First-principles data

[ωB97M-V//r²SCAN+rVV10] fluorinated α-Al2O3 (0001) surface with an F coverage of 15.3 nm⁻², reaction AlCl2* + F* + SiCl4(g) → AlCl3* + SiFCl3(g) at a top Al atom (originally bonded to 3 O and 3 F), 1.37 nm² slab cell (remark: not checked against measurements; a state may be metastable): energy change on ligand uptake = 0.81 eV